With r²SCAN, we obtain for an O atom (bonded to 2 Ga and 1 Zn; 2.82 Å from the defect) at interstitial H (charge -1; as H on metal; nearest metals Ga at 1.6 Å, Zn at 1.7 Å, In at 3.3 Å, Ga at 3.4 Å and In at 3.4 Å) in amorphous InGaZnO4 of low density (5.24 g/cm³) (remark: such values missed their lab check; a learned potential made the glass; usually not the lowest form at this charge; the sign means little, as η is near 1) a quadrupole coupling C_Q of ¹⁷O of 3.97 MHz and a field-gradient asymmetry η of 0.90.